Simulation summary

orthorhombic ordered Na$_{0.8}$Li$_{0.2}$I [Immm, orthorhombic]; HSE12; calculated E$_{g}$ (direct): 4.996 eV
HfZrTi2O8 [P2]; PBEsol+U; calculated E$_{gap}$: 3.35 eV
monoclinic B3 Nb2 [C2/c, monoclinic]; SOGGA; density of electronic states g(E) within roughly 0.4 eV on either side of the Fermi level: 0.287 states/eV per atom
cubic Hf1 K2 O6 Ta1 [Fm$\bar{3}$m, cubic], N$_{i}$[0] defect, 40-atom cell; HSE03; density of electronic states g(E) within roughly 0.4 eV on either side of the Fermi level: 0.197 states/eV per atom
Sc2SnAs [R-3m], neutral Sc-on-Sn antisite, 28-atom cell, from the pure elements; BEEF-vdW; formation energy: 1.91 eV
Ruddlesden-Popper Rb$_{3}$Cd$_{2}$Cl$_{7}$, (001) facet, 13.1 Å film; HSE06 hybrid DFT; surface energy γ: 0.09 J/m^2
cubic Co2 Fe1 Si1 [Fm$\bar{3}$m, cubic], Cu$_{Co}$ defect, 1 in 16; MGGAC; density of electronic states g(E) within roughly 0.4 eV on either side of the Fermi level: 0.252 states/eV per atom; DOS spin polarization near E$_{F}$: 11.16 %; net spin magnetisation per cell: 45.98 μ_B; largest atomic spin magnetic moment: 3.143 μ_B
cubic Ca3 Ge4 Ir4 [I$\bar{4}$3m, cubic], v$_{Ca}$[0] defect, 33-atom cell; r2SCAN meta-GGA; density of electronic states g(E) within roughly 0.4 eV on either side of the Fermi level: 0.423 states/eV per atom
K2NiF4-type Ca$_{2}$SiO$_{4}$, Ta$_{Ca}$ defect, 1 in 10; HSE06 hybrid DFT (remark: doubtful: two programs disagree under PBEsol); largest atomic spin magnetic moment: 1.444 μ_B
tetragonal Ag4 Cu1 La5 [P4/mmm, tetragonal], (101) facet, 14.5 Å film; DFT (PBEsol); vacuum work function: 3.27 eV
orthorhombic Fe3 Pd5 [Cmmm, orthorhombic], v$_{Fe}$[0] defect (next to 2 Fe and 10 Pd), 32-atom cell; r2SCAN+rVV10; density of electronic states g(E) within roughly 0.4 eV on either side of the Fermi level: 0.670 states/eV per atom; DOS spin polarization near E$_{F}$: -58.73 %; net spin magnetisation per cell: 43.3 μ_B; largest atomic spin magnetic moment: 3.479 μ_B
hexagonal B3 Ni7 [P6$_{3}$mc, hexagonal], v$_{Ni}$[0] defect (site 1 of 3), 40-atom cell, B-rich; PET-OMAD-S (machine-learned potential); formation energy: 1.38 eV
Hf5AlSn2 [C2/c], neutral Hf vacancy (15-fold site), 32-atom cell; DFT (PBEsol); density of electronic states g(E) within roughly 0.4 eV on either side of the Fermi level: 0.845 states/eV per atom
orthorhombic Ge6 Y5 [Cmmm, orthorhombic]; r2SCAN meta-GGA; density of electronic states g(E) within roughly 0.4 eV on either side of the Fermi level: 0.422 states/eV per atom
chalcopyrite ZnSnAs2 [I-42d], Cu substituting for Zn, 1 in 8; HSE06 hybrid DFT (remark: doubtful: it includes the strain energy of another functional's geometry); ΔE$_{sub}$: 1.22 eV
Mo2Ru3Si3Ge2 [P2/m], neutral Ge vacancy, 30-atom cell, from the pure elements; r2SCAN+rVV10 (remark: doubtful: it includes the strain energy of another functional's geometry); formation energy: 0.84 eV
MgV4GaC2 [P-6m2], (11-20) surface, 5.8 Å film; r2SCAN meta-GGA; density of electronic states g(E) within roughly 0.2 eV on either side of the Fermi level: 0.677 states/eV per atom
monoclinic Al2 Ga1 N4 Y1 [Pm, monoclinic], v$_{N}$[0] defect (next to 1 Al, 2 Ga and 1 Y), 32-atom cell; r2SCAN+D3(BJ)-ATM; net spin magnetisation per cell: 1 μ_B; largest atomic spin magnetic moment: 0.067 μ_B
rhombohedral Co1 Fe3 Ni1 [R3m, rhombohedral], (11$\bar{2}$0) facet, 4.9 Å film; r2SCAN meta-GGA (remark: not the ground state); calculated E$_{gap}$: 0.00 eV
monoclinic Cd2 Ga6 In1 Sr3 Zn3 [C2, monoclinic]; PET-MAD-S 1.6 (machine-learned potential); cell volume per atom: 21.8 Å³ per atom
monoclinic Co5 Ir2 [C2/m, monoclinic], (001) facet, 11.2 Å film; DFT (PBEsol) (remark: doubtful: two programs disagree under PBEsol); density of electronic states g(E) within roughly 0.2 eV on either side of the Fermi level: 1.773 states/eV per atom
monoclinic ordered PdGeSe$_{0.5}$S$_{0.5}$ [P2$_{1}$, monoclinic]; r2SCAN meta-GGA; energy of mixing ΔE$_{mix}$ (reference states: PdGeS and PdGeSe, both in space group Pca21): 8.820 meV/atom
trigonal N3 Ta2 W1 [P31m, trigonal], Mo$_{Ta}$ defect, 1 in 12; DFT-LDA (remark: doubtful: it includes the strain energy of another functional's geometry); ΔE$_{sub}$: 1.93 eV
orthorhombic ordered MgS$_{0.2}$Se$_{0.8}$ [Immm, orthorhombic], (010) facet, 8.1 Å film; rVV10; ionization potential: 5.33 eV